DFT results

compound & system & theory & remark & result \\
\hline
Cl-Si(100)(2×1) with one Si-Cl bond on each dimer atom & one impact of a neutral 25 eV Ar atom, incident along the normal, aimed at a point 0.1 Å from the middle of the widest gap between the top atoms, on a line that passes 1.90 Å from Si 1.2 Å below the top and 0.15 Å from Si 2.5 Å below the top, slab at 0 K, depths below the host's highest atom, negative above it & r²SCAN molecular dynamics & the slab is thin for this impact; one trajectory, not a mean & depth of the incident particle at 37.3 fs -0.71 Å; depth of the incident particle at 43.4 fs -0.07 Å; depth of the incident particle at 56.9 fs 1.07 Å; depth of the incident particle at 102.7 fs 1.72 Å; depth of the incident particle at 268.3 fs 2.90 Å; depth of the incident particle at 388 fs 4.04 Å \\
clean m-HfO2(-111) & one impact of a neutral 5 eV O atom, incident along the normal, aimed at a point 0.1 Å from the highest Hf atom, on a line that passes 1.69 Å from O at the top and 0.10 Å from Hf 0.9 Å below the top, slab at 0 K, depths below the host's highest atom, negative above it & r²SCAN molecular dynamics & one trajectory, not a mean & depth of the incident particle at 55 fs -1.54 Å; depth of the incident particle at 66.8 fs -1.97 Å; depth of the incident particle at 80 fs -2.33 Å; depth of the incident particle at 93 fs -2.69 Å \\
clean Pt(111) & one impact of a neutral 6.8 eV Xe atom, polar angle of incidence 45°, impact parameters of 1.31 Å and 1.61 Å with respect to two first-layer Pt atoms, surface temperature 0 K, depth counted downward from the top host atom & r²SCAN molecular dynamics & one trajectory, not a mean & depth of the incident particle at 129.2 fs -1.79 Å; depth of the incident particle at 135 fs -1.78 Å; depth of the incident particle at 191.3 fs -2.29 Å; depth of the incident particle at 243.1 fs -3.03 Å; depth of the incident particle at 294.7 fs -3.78 Å; depth of the incident particle at 346.7 fs -4.52 Å \\
clean W(100) & one impact of a neutral 25 eV He atom, projectile launched perpendicular to the surface, aimed to miss top-layer tungsten by 0.81 Å and tungsten 1.5 Å deep by 1.67 Å, 0 K substrate, depths taken from the highest host atom, negative above it & r²SCAN molecular dynamics & one trajectory, not a mean & depth of the incident particle at 12.5 fs -0.20 Å; depth of the incident particle at 14.6 fs -0.02 Å; depth of the incident particle at 22.4 fs 0.34 Å; depth of the incident particle at 27.5 fs 0.79 Å; depth of the incident particle at 30.2 fs 0.42 Å; depth of the incident particle at 41.2 fs -1.75 Å \\